Calculations on monoclinic hafnium germanate in P2<sub>1</sub>/c, #14 with PBE yield a ⟨d⟩ from the Hf site to its 6 NNs of 2.083 Å.
With r2SCAN, we obtain for cubic Sr<sub>2</sub>HfSnO<sub>6</sub> in Fm-3m, #225 (remark: doubtful) a ⟨d⟩ from the Hf site to its 6 NNs of 2.045 Å.
With PBEsol, we obtain for ZrHfO4 in P21/c a ⟨d⟩ from the Hf site to its 6 NNs of 2.085 Å.
With PBEsol, we obtain for Pb2HfTiO6 in Amm2 (remark: doubtful) a ⟨d⟩ from the Hf site to its 6 NNs of 2.069 Å.